DFT results

compound & case & theory & remark & result \\
\hline
bond-breaking step that turns adsorbed SiI$_2$ into adsorbed SiI plus iodine adatom on Co/Si-terminated CoSi$_2$(110) & - & harmonic transition-state theory on optB88-vdW//rev-vdW-DF2 & the same calculation in rev-vdW-DF2 missed its lab check on barriers & log10 of the backward rate constant in s⁻¹ (300 °C, per site at unit coverages) 6.6; log10 of the reaction probability per collision from the gas (300 °C) 0.0 \\
elementary step cyclo[C(CH$_3$)(NCH$_3$)N(CH$_3$)SiH]* → cyclo[C(CH$_3$)(NCH$_3$)N(CH$_3$)Si]* + H* on NiSi(010) with mixed Ni/Si termination (lattice setting b < a < c) & - & harmonic transition-state theory on optB88-vdW//rev-vdW-DF2 & the same calculation in rev-vdW-DF2 missed its lab check on barriers; a bond is so stretched that an adsorbate may be little more than its pieces; only an estimate, as no saddle converged & log10 of the backward rate constant in s⁻¹ (300 °C, per site at unit coverages) 9.6 \\
the reaction Rh(cyclo[CH2CHCHCHCHCH])* → Rh* + cyclo[CH2CHCHCHCHCH]* on Rh(100) & - & harmonic transition-state theory on rev-vdW-DF2 & this method missed its lab check on barriers & log10 of the backward rate constant in s⁻¹ (300 °C, per site at unit coverages) 8.4 \\
I loss from SiI$_3$CH$_3$* to give SiI$_2$CH$_3$* and I* on the Si-terminated (210) facet of HfSi (axis convention b < c < a) & - & harmonic transition-state theory on RPBE//rev-vdW-DF2 & it probably has a faster way to split; no saddle was found on the path & log10 of the backward rate constant in s⁻¹ (300 °C, per site at unit coverages) 3.5; log10 of the reaction probability per collision from the gas (300 °C) 0.0 \\
elementary step WI$_2$* + * → WI* + I* on W(110) & - & harmonic transition-state theory on RPBE//rev-vdW-DF2 & a pose with a barely broken bond is lower; the barrier may be too low, as DFT didn't follow the whole path & log10 of the backward rate constant in s⁻¹ (300 °C, per site at unit coverages) 9.6 \\
elementary step Al(N(CH$_3$)$_2$)(C5H5)* -> Al(N(CH$_3$)$_2$)* + C5H5* over Al-terminated NiAl(100) & - & harmonic transition-state theory on optB88-vdW//rev-vdW-DF2 & the same calculation in rev-vdW-DF2 missed its lab check on barriers; the saddle is mainly another motion than the bond's breaking & log10 of the backward rate constant in s⁻¹ (300 °C, per site at unit coverages) 1.0 \\
H loss from adsorbed AlH(CH$_3$)$_2$ to give Al(CH$_3$)$_2$* and H* on the Al/Ir termination of IrAl(110) in the presence of preadsorbed Ir (15.6 atoms nm⁻²) & supercell area of 1.02 nm² & harmonic transition-state theory on optB88-vdW//rev-vdW-DF2 & the same calculation in rev-vdW-DF2 missed its lab check on clean surfaces' barriers; an adsorbed state may be short-lived & log10 of the backward rate constant in s⁻¹ (300 °C, per site at unit coverages) 8.7 \\
surface reaction Si$_3$H$_8$* → SiH$_3$SiH$_2$SiH$_2$* + H* on nickel-terminated δ-Ni$_2$Si(100) (axes b < a < c) precovered with 5.7 chlorine atoms/nm² & supercell area of 1.05 nm² & harmonic transition-state theory on rev-vdW-DF2 & this method missed its lab check on clean surfaces' barriers; an adsorbate has partly split & log10 of the backward rate constant in s⁻¹ (300 °C, per site at unit coverages) 6.3 \\
surface reaction SiBr$_3$N(CH$_3$)$_2$_ads → SiBr$_2$N(CH$_3$)$_2$_ads + Br_ads on C54-type TiSi$_2$(131) terminated by both Si and Ti atoms (axis convention a < b < c) & - & harmonic transition-state theory on r²SCAN+rVV10//rev-vdW-DF2 & the same calculation in rev-vdW-DF2 missed its lab check on barriers; a bond is so stretched that an adsorbate may be little more than its pieces; no saddle was found on the path & log10 of the backward rate constant in s⁻¹ (300 °C, per site at unit coverages) -9.6 \\
the reaction Mo(NH3)P(PF3)3* → MoP(PF3)3* + NH3* on Mo/N-terminated β-Mo2N(001) & - & harmonic transition-state theory on optB88-vdW//rev-vdW-DF2 & the same calculation in rev-vdW-DF2 missed its lab check on barriers; the program warned about an electronic state & log10 of the backward rate constant in s⁻¹ (300 °C, per site at unit coverages) 2.2 \\
surface reaction SiBr(ads) → Br(ads) + Si(ads) on Mo(111) & - & harmonic transition-state theory on RPBE//rev-vdW-DF2 & no saddle, as the path falls straight to the products; a reactant or product has no intact minimum & log10 of the backward rate constant in s⁻¹ (300 °C, per site at unit coverages) 1.5 \\
elementary step SiH$_3$Cl* → SiH$_3$* + Cl* on TaSi$_2$(10$\bar{1}$2) (Si termination) with N(CH$_3$)$_2$ pre-adsorbed at 3.9 per nm² & supercell area of 1.53 nm² & harmonic transition-state theory on r²SCAN+rVV10//rev-vdW-DF2 & the same calculation in rev-vdW-DF2 missed its lab check on clean surfaces' barriers; the surface itself rearranges; the layer rearranges into a higher form than its reference, and a lower one may exist & log10 of the backward rate constant in s⁻¹ (300 °C, per site at unit coverages) -2.1 \\